According to MACE-MPA-0 (machine-learned potential), CuZr (Cm, #8) (-1.5% equibiaxial strain in (010)) has an E(ε) − E(0) of 2.875 meV/atom and a mean biaxial stress (tension positive) of -1.786 GPa.
According to MACE-MPA-0 (machine-learned potential), MgCd2Zn3O6 (Cm) (+1.5% uniaxial strain along [001]) has an E(ε) − E(0) of 0.752 meV/atom and an axial stress under uniaxial loading (tensile positive) of 1.180 GPa.
At the SevenNet-l3i5+D3(BJ) (machine-learned potential) level, Li2NiMn3O8 (R-3m) (-0.5% biaxial strain in the (0001) plane) (remark: not the ground state) shows an E(ε) − E(0) of 0.372 meV/atom and a mean biaxial stress (tension positive) of -1.207 GPa.
At the r2SCAN level, LaLuAl2O6 (R32, #155) (-1.2% equibiaxial strain in (0001)) shows an E(ε) − E(0) of 5.111 meV/atom and a mean biaxial stress (tension positive) of -6.241 GPa.
At the PBEsol level, wurtzite ZnO (P6_3mc, #186) ([0001] axis strained uniaxially by +1.5%) shows an E(ε) − E(0) of 1.151 meV/atom and an axial stress under uniaxial loading (tensile positive) of 2.239 GPa.
According to PET-OMAD-S (machine-learned potential), MgZn5O6 (P31m, #157) (+1% equibiaxial strain in (10-10)) has an E(ε) − E(0) of 1.348 meV/atom and a mean biaxial stress (tension positive) of 1.834 GPa.
According to PET-OMat-S (machine-learned potential), HfZr2VN4 (Pmm2, #25) ([010] axis strained uniaxially by -1.2%) has an E(ε) − E(0) of 2.445 meV/atom and an axial stress under uniaxial loading (tensile positive) of -5.837 GPa.
According to GFN1-xTB (tight binding), PbSi5C6 (P3m1, #156) (-1.2% equibiaxial strain in (0001)) has an E(ε) − E(0) of 4.950 meV/atom and a mean biaxial stress (tension positive) of -5.552 GPa.